First-principles data

| Formula | Method | Band offset VBM(CuGaSe2) − VBM(InGaSb2) [eV] | Band offset CBM(CuGaSe2) − CBM(InGaSb2) [eV] |
|---|---|---|---|
| copper gallium diselenide (110)/InGaSb2(100) [zincblende (110)] heterointerface | r2SCAN+rVV10 with HSE06 band edges | -0.90 | 0.35 |